DFT results

Ni(CH2CHCH2)Cp adsorbed on Ni/Si-terminated NiSi(111) precovered with 5.2 Cl per nm², 1.16 nm² cell / rev-vdW-DF2 (remark: the search may have missed a lower arrangement of the layer) / longest Ni-C bond length within the adsorbate: 2.14 Å / longest C-C bond length within the adsorbate: 1.44 Å